According to Boltzmann equation in r2SCAN+rVV10, with Cd's mass set to 200.6, ordered Cd0.5Zn0.5Te0.25Se0.75 in C2 (temperature: 300, mass of: Cd, mass: 200.6) has a relative coherence contribution to the lattice thermal conductivity at room temperature (BTE, r2SCAN, one element's mass changed) of 2.04 %, a 4-phonon to total scattering rate ratio τ_4ph⁻¹/τ_tot⁻¹ for heat-carrying modes with one element's mass rescaled (phonon BTE, r2SCAN, 300 K) of 16.5 %, a κ-weighted median phonon MFP at room temperature with mass substitution on one element (Boltzmann transport, r2SCAN meta-GGA) of 161.6 nm, an a-axis lattice thermal conductivity κ_lat at room temperature with mass substitution on one element (r2SCAN, phonon BTE) of 3.72 W/(m·K), a b-axis lattice thermal conductivity at room temperature (BTE, r2SCAN) with the atomic mass of one element changed of 3.57 W/(m·K) and a r²SCAN Boltzmann transport lattice thermal conductivity κ_lat along c at room temperature with an artificial mass for one element of 3.65 W/(m·K).
At the PBEsol level, half-Heusler titanium nickel tin in F-43m (temperature: 300, grain: 20) shows a PBEsol phonon thermal conductivity in the c direction at room temperature from the Boltzmann transport equation of 17.34 W/(m·K). As measured, it has a thermal conductivity of 8 W/(m K) (half-Heusler, 298 K, total, approximate, steady state).
At the r2SCAN+rVV10 level, potassium tetraamidozincate (K2Zn(NH2)4) in P-1 shows a volume per atom of 10.8 Å3/atom.
At the r2SCAN level, MnGa3 in P42/mnm shows a modulus of elasticity in shear of 58 GPa and a modulus of elasticity of 140 GPa.